Simulation summary

Q: What does r²SCAN on r²SCAN+rVV10 geometries give for V-doped 2H-WSe2 (P63/mmc, 12.5% of W sites substituted, 2.0×10²¹ cm⁻³) (non-SOC calculation, bulk layered phase, ordered array of charge-neutral dopants, undoped lattice constants from r2SCAN+rVV10) (remark: not checked against measurements)?
A: The share of the conduction band edge on V is 18 % and the spin splitting of the conduction band edge (minority minus majority) is 0.079 eV.

Q: What does TASK on r²SCAN geometries give for V-doped 4H-SiC (P6₃mc, 3.0×10²¹ cm⁻³, 6.25% of Si sites substituted) (periodic array of neutral dopants, site beside 4 C (quasi-cubic), at the undoped r2SCAN lattice, no spin-orbit coupling) (remark: not checked against measurements)?
A: The share of the conduction band edge on V is 21 % and the spin splitting of the conduction band edge (minority minus majority) is 0.033 eV.